Computed values

* InGaZnO4 (P2/m, no. 10), N hopping between interstitial positions, with its cations ordered, path: the lowest for long-range travel along one line, charge +3: GGA-PBEsol (remark: a rival form or path lies close; not checked against measurements) migration volume (positive if pressure raises the barrier) -3.1 Å^3, rate of change of the diffusion barrier with equibiaxial tensile strain in the (001) plane 81 meV/%, change in migration barrier per unit tensile strain, uniaxial stress along [100] 55 meV/%
* gaseous Te(SH), name: (sulfanyl)tellurium: ωB97M-V//ωB97X-D3(BJ) proportion of Te 5p character in the vertically ionised molecular orbital 95 %, r_rms (ionized orbital, vertical ionization) 1.6 Å
* rearranged form of amorphous SiO2 with F, one impact of a neutral 15 eV Ar atom, incident along the normal, aimed at a point 0.1 Å from the middle of the widest gap between the top atoms, on a line that passes 1.84 Å from F 0.5 Å below the top and 1.56 Å from O 1.2 Å below the top, slab at 0 K, depths below the host's highest atom, negative above it: r2SCAN molecular dynamics (remark: the total energy wasn't well conserved; one trajectory, not a mean; a learned potential made the glass) kinetic energy of the projectile at t = 522.5 fs 0.42 eV
* gaseous InMe3(OH2), name: aquatrimethylindium: ωB97M-V//ωB97X-D3(BJ) proportion of C 2p character in the vertically ionised molecular orbital 76 %, proportion of In 5p character in the vertically ionised molecular orbital 10 %, proportion of H 1s character in the vertically ionised molecular orbital 5 %, proportion of C 2s character in the vertically ionised molecular orbital 4 %, r_rms (ionized orbital, vertical ionization) 2.0 Å
* wurtzite GaN doped with 33.3% Gd on the cation sites, (0001) thin film under +3% biaxial strain, one quasirandom Ga32Gd16N48 supercell, monodomain state: r2SCAN+rVV10 clamped-ion term e33^(0) -0.70 C/m2, e33, ionic part 2.71 C/m2, C33 (clamped-ion) 318 GPa
* single Sc atom on freestanding monolayer 1H-MoSe2 with a V_Mo defect: rev-vdW-DF2 on r2SCAN+rVV10 geometries (remark: the same calculation in r2SCAN+rVV10 missed its lab check) Eb at the lowest-energy site, relative to the free atom (positive = bound) 9.92 eV, energy at the global minimum site vs. adatom on the pristine sheet -8.03 eV
* wurtzite ZnO, Cu on the Zn site neighboring the Zn vacancy (Cu(Zn)–V(Zn)), lowest-energy structure taken separately for each charge: HSE (remark: not checked against measurements) lowest principal elastic dipole moment at charge -1 and EF = Ev (positive sign: defect expands the lattice) -0.6 eV, P2 (principal elastic dipole components ordered P1 ≤ P2 ≤ P3, positive = expansive), q = -1, EF = E_VBM 0.3 eV, largest elastic dipole eigenvalue at charge -1, Fermi energy at the valence-band maximum (positive if the lattice expands) 1.6 eV
* gaseous HCOOH, name: formic acid: CCSD(T)//ωB97X-D3(BJ) vertical ionisation energy (VIE) 11.57 eV, adiabatic ionization energy 11.27 eV
* wurtzite AlN with Sc on 33.3% of the cation sites, with the dopants filling adjacent basal planes in turn, stress-free, Al32Sc16N48 cell, single domain: r²SCAN elastic constant C11 312 GPa, elastic constant C12 124 GPa, elastic constant C13 123 GPa, elastic constant C33 271 GPa, elastic constant C44 72 GPa
* cyclo[CH(SiI3)CHCHCHCH](ad) → C5H5(ad) + SiI3(ad) step on the Si termination of C49-TiSi2(021) (unit cell with a < c < b): harmonic transition-state theory on optB88-vdW//rev-vdW-DF2 (remark: the same calculation in rev-vdW-DF2 missed its lab check on barriers) log10(kf/s⁻¹) at 200 °C 3.7, log10(kf/s⁻¹) at 300 °C 5.6, log10(kf/s⁻¹) at 400 °C 6.9, log10 of the reaction probability per incident gas molecule at 300 °C -2.3
* gaseous FeCp2⁻, quartet, anion of: bis(cyclopentadienyl)iron: ωB97X-D3(BJ) (remark: the ion is at best metastable) shortest Fe–C bond length (central atom to ligand) 2.198 Å, maximum Fe–C distance (central atom to ligand) 2.535 Å, angle at Fe between the Cp ring centers 180 deg
* overlayer of SiCl on Si-terminated HfSi(210) (b < c < a setting), surface cell area 1.07 nm²: rev-vdW-DF2 (remark: not checked against measurements) adlayer formation energy per adsorbate at 0.9 nm⁻², from SiH4(g), HCl(g) and H2(g) -1.39 eV, adlayer formation energy per adsorbate at 3.7 nm⁻², from SiH4(g), HCl(g) and H2(g) -1.44 eV, adlayer formation energy per adsorbate at 4.7 nm⁻², from SiH4(g), HCl(g) and H2(g) -1.41 eV, adlayer formation energy per adsorbate at 6.5 nm⁻², from SiH4(g), HCl(g) and H2(g) -1.35 eV, adlayer formation energy per adsorbate at 9.4 nm⁻², from SiH4(g), HCl(g) and H2(g) -1.15 eV, adlayer formation energy per adsorbate at 11.2 nm⁻², from SiH4(g), HCl(g) and H2(g) -0.92 eV
* Cl substituting for Se beside an empty Se site in the other Se sublayer of an unsupported 2H-WSe2 monolayer: r2SCAN+rVV10 with spin–orbit coupling (remark: such values missed their lab check) (0/+) thermodynamic transition level above the valence band edge 0.34 eV, donor ionization energy (0/+) 1.07 eV, charge-state transition energy E(+1/0) on the absolute vacuum scale -4.75 eV, acceptor ionization energy (-/0) 1.29 eV, (-/0) thermodynamic transition level below the conduction band edge 0.12 eV, charge-state transition energy E(0/-1) on the absolute vacuum scale -3.79 eV
* gaseous TaCl2Br, name: bromodichlorotantalum: B2GP-PLYP-D3(BJ)//ωB97X-D3(BJ) (remark: not checked against measurements; a ground state's spin is unsure) vertical ionisation energy (VIE) 7.53 eV, adiabatic ionization energy 7.28 eV, adiabatic electron affinity EA_ad 1.44 eV
* gaseous LaCp, name: (cyclopentadienyl)lanthanum: ωB97M-V//ωB97X-D3(BJ) (remark: not checked against measurements; a ground state's spin is unsure; spin-contaminated; not a one-electron transition, so may not be a spectrum's first strong band) vertical ionisation energy (VIE) 4.83 eV
* an interstitial H2 molecule in amorphous In-Ga oxide (In:Ga = 2:1), mean over sites beside voids: HSE06 (relaxed in HSE06) + transition-state theory with r2SCAN prefactors (remark: a learned potential made the glass; not checked against measurements) log10 of the lowest-barrier hop rate per second for H2 migration, charge 0, at 100 °C -4.2, log10 of the lowest-barrier hop rate per second for H2 migration, charge 0, at 250 °C 0.6, log10 of the lowest-barrier hop rate per second for H2 migration, charge 0, at 400 °C 3.2